Calculated properties

Task: estimate the HSE06@PBE result for a zinc blende SiGe(110) slab [F-43m] (9.8 Å film, hydrogen-capped).
Answer: valence band maximum below the vacuum level 4.83 eV